First-principles data

* Ga3PAsSb (P3m1, trigonal): MACE-MPA-0 (machine-learned potential) (remark: without LO-TO splitting) maximum zone-center phonon frequency (no LO-TO splitting) 333 cm^-1
* YSc2InN4 (I-4m2, tetragonal): PET-OMAD-S (machine-learned potential) (remark: without LO-TO splitting) maximum zone-center phonon frequency (no LO-TO splitting) 514 cm^-1
* CsRbO2 (Imm2, orthorhombic): DFT (PBEsol) (remark: without LO-TO splitting) maximum zone-center phonon frequency (no LO-TO splitting) 838 cm^-1
* MnFe6 (C2/m, monoclinic): MEAM (force field) (remark: without LO-TO splitting) maximum zone-center phonon frequency (no LO-TO splitting) 284 cm^-1